- Na4CuPu3S8 in R-3m: r2SCAN shortest Cu–S bond length 2.66 Å, shortest Pu–S bond length 2.73 Å, shortest Na–S bond length 2.86 Å
- orthorhombic Ba2SbSe5Sn in Cmc21: r2SCAN+rVV10 shortest Sn–Se bond length 2.58 Å, shortest Sb–Se bond length 2.59 Å, shortest Ba–Se bond length 3.23 Å
- monoclinic Ni2Y2Zn3 in C2/m: r2SCAN shortest Ni–Zn bond length 2.45 Å, shortest Y–Ni bond length 2.73 Å
- rhombohedral La8P3STe3 in R-3m: r2SCAN+rVV10 shortest La–P bond length 2.95 Å, shortest La–S bond length 3.00 Å, shortest La–Te bond length 3.25 Å
- rhombohedral Ac3LaNa4Te8 in R-3m: r2SCAN+rVV10 shortest La–Te bond length 3.25 Å, shortest Na–Te bond length 3.27 Å, shortest Ac–Te bond length 3.32 Å
- tetragonal Al4InSr2Zn3 in P-4m2: r2SCAN shortest Zn–Al bond length 2.55 Å, shortest In–Al bond length 2.73 Å, shortest Sr–Zn bond length 3.33 Å
- LaCuTa2O7Cl in P4/mmm: r2SCAN shortest Ta–O bond length 1.78 Å, shortest Cu–O bond length 1.82 Å, shortest La–O bond length 2.66 Å, shortest Cu–Cl bond length 2.74 Å
- monoclinic B2NiRh2 in C2/c: r2SCAN B–B nearest-neighbor distance 1.84 Å, shortest Ni–B bond length 2.01 Å, shortest Rh–B bond length 2.14 Å